{"compound": "3C-GaP", "system": "Cr replacing Ga (CrGa), charge -2, spin 5/2, about Td symmetry, nucleus: Ga with 4 P at 2.31 to 2.38 Å, 3.83 Å from the atom with the most spin, mean of 12 alike", "method": "HSE06", "remark": "the isotropic part lacks core polarization", "principal ⁶⁹Ga hyperfine value (smallest in size) [MHz]": 33.7, "principal ⁶⁹Ga hyperfine value (middle in size) [MHz]": 33.9, "principal ⁶⁹Ga hyperfine value (largest in size) [MHz]": 35.7}
{"compound": "interstitial H in amorphous In-Ga-Zn oxide (In:Ga:Zn = 2:1:1)", "system": "171-atom sample no. 7, Fermi level at the conduction band minimum, against ½H2", "method": "HSE06 (relaxed in HSE06)", "remark": "a learned potential made the glass; the activation energy is too high, to judge by measurements", "lowest formation energy plus long-range migration barrier (charge +1) [eV]": 0.02}
{"compound": "Pt adatom at a close-packed Nb(110) step", "method": "RPBE", "remark": "the same calculation in r2SCAN+rVV10 missed its lab check on barriers; the slab's magnetism may be an artefact", "hopping barrier on the upper terrace [eV]": 0.511, "hopping barrier along the step's foot [eV]": 0.503, "barrier for descending the step by a hop, from its upper edge [eV]": 0.906, "Ehrlich-Schwoebel barrier by a hop (descent saddle less terrace saddle) [eV]": 0.523, "barrier for descending the step by exchange, from its upper edge [eV]": 0.737, "Ehrlich-Schwoebel barrier by exchange (descent saddle less terrace saddle) [eV]": 0.353}
{"compound": "monoclinic ZrO2", "space_group": "P21/c", "system": "Cl on O's site next to Sc on Zr's site, charge +1, spin 1/2, on the O site with 3 Zr at a mean 2.09 Å, about C1 symmetry, nucleus: Zr with 7 O at 2.04 to 2.27 Å, 2.18 Å from the atom with the most spin", "method": "DD-PBE0 on HSE06 geometries", "remark": "this charge is never the stable one; the isotropic part lacks core polarization", "axial ⁹¹Zr hyperfine coupling b (A∥ = a + 2b) [MHz]": 0.52}